BaPd4SnP2 [P4/mmm, no. 123], neutral phosphorus-on-palladium antisite, 32-atom supercell, referenced to the pure elements | SevenNet-0 (machine-learned potential) | formation energy: 0.72 eV
tantalum(IV) oxide [P21/c, no. 14] | DFT (PBEsol) | ΔE_f: -2.68 eV/atom
ordered Sc0.5In0.25Al0.25N [P4mm, no. 99], (110) surface plane, t_film = 6.7 Å | HISS | IP: 4.51 eV
NaCNS [Pnma, no. 62], (110) surface plane, t_film = 9.6 Å | DFT (PBEsol) | electron affinity χ: 1.95 eV
MgZn4S3Te2 [Cm], neutral Te vacancy (next to 1 Mg and 3 Zn), 30-atom cell | PBE0 | computed largest gap near E_F: 2.248 eV | computed HOMO-LUMO gap: 2.248 eV
CrVP2O8F2 [P-1, no. 2], neutral chromium-on-phosphorus antisite, calculated in a cell of 28 atoms | DFT (r2SCAN) | computed HOMO-LUMO gap: 0.323 eV
Pd2CuIn [I4/mmm], (100) surface, 10.1 Å film | hybrid DFT (HSE06) (remark: doubtful) | WF: 4.39 eV
Pt4Au [I4/m, no. 87] | rev-vdW-DF2 (remark: doubtful: it includes the strain energy of another functional's geometry) | ΔE_f: 0.05 eV/atom
AgCu7 [Fmmm, no. 69], gold substituting for silver, 1/4 substitution | DFT (r2SCAN) | ΔE_sub: -0.53 eV
Mg3Si2 [P4/mbm, no. 127], neutral magnesium-site vacancy (4-fold site), calculated in a cell of 40 atoms | HSEsol | mean density of states in a window of roughly ±0.4 eV centred on E_F: 0.228 states/eV per atom
Zr4N3 [I4/mmm], (100) surface, 11.4 Å film | hybrid DFT (HSE06) | computed energy band gap: 0.00 eV
potassium metatitanate [Cmcm, no. 63], zirconium substituting for titanium, 1/6 substitution | hybrid DFT (HSE06) | ΔE_sub: 0.00 eV
ordered LaCoGe0.5Si0.5 [P4mm, no. 99] | DFT (LDA) | mean density of states in a window of roughly ±0.4 eV centred on E_F: 0.824 states/eV per atom | spin polarization near the Fermi level: 3.36 % | max. atomic spin moment m_s: 0.447 μB
HfPdCu [I4mm, no. 107], (110) surface plane, t_film = 11.9 Å | BEEF-vdW | mean density of states in a window of roughly ±0.2 eV centred on E_F: 0.560 states/eV per atom
AuCu5Sn4Bi2 [P3m1, no. 156], antimony substituting for bismuth (next to 6 Cu), 1/6 substitution | optPBE-vdW | mean density of states in a window of roughly ±0.4 eV centred on E_F: 0.415 states/eV per atom
CdHgZn2S4 [I-4] | Stillinger-Weber (force field) | K_0: 74 GPa